Calculated properties

- Si(100)-(2×1) surface with all dimers doubly occupied by Cl (one per dimer atom), one impact of a neutral 25 eV Xe atom, at normal incidence onto a 0 K slab, aimed 0.1 Å from the highest Si, flight line 0.75 Å from Cl (1.9 Å above the top) and 0.10 Å from Si (at the top), depth below the top host atom, heights above it negative: r²SCAN molecular dynamics (remark: one trajectory, not a mean) depth of the projectile (at 1.3 fs) -5.91 Å, depth of the projectile (at 11.6 fs) -5.29 Å, depth of the projectile (at 22.3 fs) -4.64 Å, depth of the projectile (at 33.4 fs) -3.99 Å, depth of the projectile (at 43.4 fs) -3.49 Å, depth of the projectile (at 46.2 fs) -3.36 Å
- Ge(100)-(2×1) surface with all dimers doubly occupied by Cl (one per dimer atom), one impact of a neutral 50 eV Ar atom, normal incidence, aimed at a point 0.1 Å from the middle of the widest gap between the top atoms, trajectory passing 0.09 Å from a Ge atom 2.6 Å below the top and 1.91 Å from a Ge atom 4.0 Å below the top, slab at 0 K, at peak force on the projectile: r²SCAN molecular dynamics (remark: the slab is thin for this impact; one trajectory, not a mean) depth of the projectile (below the host's highest atom, negative above it) 1.37 Å
- rearranged form of bare β-Si3N4(0001), one impact of a neutral 25 eV Ne atom, incident along the normal, on a line that passes 1.78 Å from N 0.8 Å below the top and 0.46 Å from Si 1.9 Å below the top, slab at 0 K, depths below the host's highest atom, negative above it: r²SCAN molecular dynamics (remark: one trajectory, not a mean) depth of the projectile (at 30.4 fs) 0.89 Å, depth of the projectile (at 39.2 fs) 0.53 Å, depth of the projectile (at 48 fs) 0.08 Å, depth of the projectile (at 57.5 fs) -0.47 Å, depth of the projectile (at 66.6 fs) -1.06 Å, depth of the projectile (at 75.5 fs) -1.64 Å
- bare monoclinic HfO2(-111), one impact of a neutral 5 eV H atom, incident along the normal, on a line that passes 0.80 Å from O 1.2 Å below the top and 1.59 Å from Hf 1.2 Å below the top, slab at 0 K, depths below the host's highest atom, negative above it: r²SCAN molecular dynamics (remark: one trajectory, not a mean) depth of the projectile (at 0.3 fs) -2.16 Å, depth of the projectile (at 2.3 fs) -1.53 Å, depth of the projectile (at 4.3 fs) -0.90 Å, depth of the projectile (at 6.3 fs) -0.27 Å, depth of the projectile (at 8.5 fs) 0.35 Å, depth of the projectile (at 11.7 fs) 1.03 Å
- bare MgO(100), one impact of a neutral 25 eV Ar atom, incident along the normal, aimed at a point 0.1 Å from the middle of the widest gap between the top atoms, on a line that passes 1.40 Å from O at the top and 1.45 Å from Mg at the top, slab at 0 K, depths below the host's highest atom, negative above it: r²SCAN molecular dynamics (remark: one trajectory, not a mean) depth of the projectile (at 1.2 fs) -3.77 Å, depth of the projectile (at 7.1 fs) -3.12 Å, depth of the projectile (at 13 fs) -2.47 Å, depth of the projectile (at 19 fs) -1.82 Å, depth of the projectile (at 25.5 fs) -1.18 Å, depth of the projectile (at 28.6 fs) -0.93 Å
- bare (110) face of W, one impact of a neutral 25 eV Ne atom, perpendicular incidence, nominal impact point 0.1 Å from the topmost W, incidence axis 0.10 Å from W in the top layer and 1.48 Å from W 2.1 Å below that layer, Ts = 0 K, depth zero at the host's topmost atom and increasing into the bulk: r²SCAN molecular dynamics (remark: one trajectory, not a mean) depth of the projectile (at 0.8 fs) -3.77 Å, depth of the projectile (at 5 fs) -3.12 Å, depth of the projectile (at 9.3 fs) -2.47 Å, depth of the projectile (at 13.5 fs) -1.82 Å, depth of the projectile (at 19.1 fs) -1.27 Å, depth of the projectile (at 21.7 fs) -1.40 Å
- half-monolayer O on Mo(110), (2×1) structure with O in threefold-coordinated hollow sites, one impact of a neutral 15 eV Ar atom, perpendicular impact 0.1 Å from the topmost atom (O), trajectory 0.10 Å from O at +1.1 Å relative to the top and 1.65 Å from Mo at the top, substrate T = 0 K, depth referenced to the highest host atom, negative values above it: r²SCAN molecular dynamics (remark: one trajectory, not a mean) depth of the projectile (at 1.3 fs) -4.46 Å, depth of the projectile (at 8.9 fs) -3.81 Å, depth of the projectile (at 16.7 fs) -3.16 Å, depth of the projectile (at 25.7 fs) -2.53 Å, depth of the projectile (at 27.9 fs) -2.42 Å, depth of the projectile (at 55.3 fs) -1.91 Å
- α-cristobalite SiO2(101) with 4.9 OCH3 per nm², one impact of a neutral 50 eV Ar atom, incident along the normal, on a line that passes 2.00 Å from H 1.9 Å above the top and 1.51 Å from H 0.6 Å above the top, slab at 0 K, at the moment of the greatest force on the projectile: r²SCAN molecular dynamics (remark: the slab is thin for this impact; one trajectory, not a mean) depth of the projectile (below the host's highest atom, negative above it) 5.21 Å
- bare (0001) face of Ru, one impact of a neutral 25 eV H atom, incidence along the surface normal, impact parameter 0.77 Å with respect to first-layer Ru and 1.30 Å with respect to Ru at 2.0 Å depth, surface temperature 0 K, depth counted downward from the top host atom: r²SCAN molecular dynamics (remark: one trajectory, not a mean; leaves out the loss to the electrons, which may be larger) depth of the projectile (at 5.7 fs) 0.55 Å, depth of the projectile (at 6.6 fs) 0.95 Å, depth of the projectile (at 7.7 fs) 1.25 Å, depth of the projectile (at 7.8 fs) 1.22 Å, depth of the projectile (at 9.8 fs) 0.12 Å, depth of the projectile (at 11.7 fs) -1.06 Å